Task: estimate the HSE06 result for monoclinic TlMoCl6 in #8.
Answer: ΔHf -0.96 eV per atom

Q: What does r²SCAN give for orthorhombic Cu3Pd4O8 in #71?
A: The ΔHf is -0.60 eV per atom.

Q: What does r²SCAN give for cubic FeOsSi2 in #225?
A: The ΔHf is -0.26 eV per atom.

Q: What does r²SCAN+U give for Na5Mn3O8 in P1?
A: The ΔHf is -1.91 eV per atom.

Q: What does r²SCAN give for cubic Ca13Ni6 in #204?
A: The ΔHf is 0.00 eV per atom.

Q: What does GGA-PBE give for cubic LuIr3B in #221?
A: The ΔHf is -0.65 eV per atom.

Task: estimate the r²SCAN result for tetragonal LiRu4ZnP4 in #123.
Answer: ΔHf -0.61 eV per atom

Q: What does r²SCAN+rVV10 give for monoclinic Li2Pb2S3 in #15?
A: The ΔHf is -0.92 eV per atom.

Q: What does r²SCAN+rVV10 give for orthorhombic CaIn2Pb2 in #65?
A: The ΔHf is -0.31 eV per atom.

Q: What does rev-vdW-DF2 give for Mg(OH)Cl in P63mc?
A: The ΔHf is -1.94 eV per atom.
Experiment gives Mg(OH)Cl (phase not stated) a formation enthalpy of -191.3 kcal/mol (298 K).

Task: estimate the GGA-PBEsol result for B2 nickel beryllide.
Answer: ΔHf -0.49 eV per atom

Task: estimate the r²SCAN result for tetragonal Ti3Te in #82.
Answer: ΔHf -0.42 eV per atom